DFT results

* reaction Al(iPr-amd)Cl* → Al(iPr-amd)* + Cl* on Al-terminated Ni2Al3(10-11), iPr-amd: N,N'-diisopropylacetamidinate: harmonic transition-state theory on RPBE//rev-vdW-DF2 lg(k_fwd/s⁻¹) at 200 °C 7.3, lg(k_fwd/s⁻¹) at 300 °C 8.5, lg(k_fwd/s⁻¹) at 400 °C 9.3, log10 of the reverse rate constant in s⁻¹ at 300 °C, per site at unit coverages 9.5
* surface reaction Pt(CH3)2(CO)_ads → Pt(CH3)(CO)_ads + CH3_ads over Pt(111): harmonic transition-state theory on rev-vdW-DF2 (remark: this method missed its lab check on barriers) lg(k_fwd/s⁻¹) at 200 °C 7.6, lg(k_fwd/s⁻¹) at 300 °C 8.4, lg(k_fwd/s⁻¹) at 400 °C 9.1, log10 of the reverse rate constant in s⁻¹ at 300 °C, per site at unit coverages 5.2